First-principles data

With r2SCAN+rVV10, we obtain for SrAl4O7(100) on NbBO4(110) an interface dipole (ID) of -2.34 eV.
Calculations on La3Rh7Au2 (R-3m) with r2SCAN yield a Vzz(Au) of -30.2 ×10²¹ V/m², an asymmetry parameter η of the Au EFG tensor of 0.00, an absolute value of eQV_zz/h at the gold nucleus of 399 MHz and a highest-frequency Au NQR line of 199 MHz.
Calculations on amorphous S73Te22Sb5 with r2SCAN yield a low-frequency dielectric constant of 8.712.
With r2SCAN+rVV10, we obtain for the 193Ir Mössbauer spectrum of La6Ir2SeS3 (C2/m) a quadrupolar splitting for Ir of -2.40 mm/s, a Vzz(Ir) of -14.8 ×10²¹ V/m² and an asymmetry parameter η of the Ir EFG tensor of 0.57.
With r2SCAN, we obtain for La2ThS5 (Pnma) a m* (hole polaron) of 0.96 m_0.
With r2SCAN, we obtain for 197Au Mössbauer spectroscopy of La5Au3 (P63/mcm) a quadrupolar splitting for Au of -1.33 mm/s, a Vzz(Au) of -11.4 ×10²¹ V/m² and an asymmetry parameter η of the Au EFG tensor of 0.80.
Calculations on the 193Ir Mössbauer spectrum of BaRuIrSi2 (I-4m2) with r2SCAN yield a quadrupolar splitting for Ir of 3.37 mm/s, a Vzz(Ir) of 21.8 ×10²¹ V/m² and an asymmetry parameter η of the Ir EFG tensor of 0.00.
Calculations on Cs2AgI5 (Fmmm) with r2SCAN+rVV10 shifted to the HSE06 gap yield a coefficient of direct absorption for 589 nm light of 36 per μm.